{"compound": "Ca1 Ir1 Ni1", "space_group": "Imma, orthorhombic", "method": "r²SCAN", "volume [Å³/atom]": 16.4}
{"compound": "CuAu-ordered GaAlAs2", "space_group": "P-4m2, tetragonal", "method": "r2SCAN+rVV10", "elongation of the equilibrium shape": 1, "flatness of the equilibrium shape": 1.01, "share of the equilibrium shape on its main form of face [%]": 62, "mean surface energy of the equilibrium shape [J/m²]": 0.932, "formation energy of a 5 nm particle [eV per atom]": -0.348, "sphericity of the equilibrium shape": 0.92}
{"compound": "gamma-Bi2MoO6", "method": "HSE", "calculated least direct gap [eV]": 3.25, "calculated band gap with spin-orbit coupling [eV]": 3.20, "lab value": "band gap = 2.8 eV"}
{"compound": "Ba1 Mg2 Sb2", "space_group": "P-3m1, trigonal", "method": "an optimally tuned hybrid with spin-orbit coupling", "calculated band gap [eV]": 1.37}
{"compound": "Fe1 Te2 V1", "space_group": "P2_1/c, monoclinic", "system": "(100) surface", "method": "RPBE", "adsorption energy of CO by RPBE [eV]": -0.012}
{"compound": "Si1 Zr3", "space_group": "P4_2/n, tetragonal", "system": "(211) surface", "method": "GGA-PBEsol", "work function [eV]": 4.03}
{"compound": "orthorhombic Cu2GeSe3", "method": "r²SCAN", "formation energy [eV/atom]": -0.29, "lab value": "formation enthalpy = -173.9 kJ/mol, or -0.3004 eV/atom (298 K, EMF)"}
{"compound": "arsenopyrite-type RuSbS", "method": "r²SCAN", "density [g/cm³]": 7.63, "energy above competing phases [meV/atom]": -40, "cohesive energy [eV/atom]": 4.47, "lab value": "density = 7.76 g/cm³ (arsenopyrite type, 298 K, X-ray density)"}
{"compound": "BaMg2P2", "space_group": "P-3m1", "system": "(20-21) surface", "method": "r²SCAN", "surface energy [J/m2]": 0.68}
{"compound": "Ta4Nb7AsO28F4", "space_group": "Cmm2", "system": "(021) surface", "method": "r²SCAN", "surface energy [J/m2]": 0.60}
{"compound": "Cu6 Si2 Sr1", "space_group": "P4/mmm, tetragonal", "method": "r²SCAN", "formation energy [eV/atom]": -0.18}
{"compound": "Gd1 Hf2 N3", "space_group": "P-3m1, trigonal", "method": "r²SCAN", "shear modulus [GPa]": 160, "Young's modulus [GPa]": 390}
{"compound": "Al3 Mn1 Ta2", "space_group": "R-3m, rhombohedral", "method": "r2SCAN+rVV10", "bulk modulus [GPa]": 164}
{"compound": "Mo1 N2 Y1", "space_group": "Pnma, orthorhombic", "method": "r²SCAN", "shear modulus [GPa]": 148, "Young's modulus [GPa]": 364}
{"compound": "1T-Gd2CCl2", "space_group": "P-3m1", "method": "r2SCAN+rVV10", "barrier to sliding [meV/Å²]": 1.15, "barrier to sliding, at the harder gap if there are two [meV/Å²]": 1.15}
{"compound": "Ba1 Gd2 Ni1 O5", "space_group": "Immm, orthorhombic", "method": "r2SCAN+U+rVV10", "magnetic moment [μB/atom]": 0.00}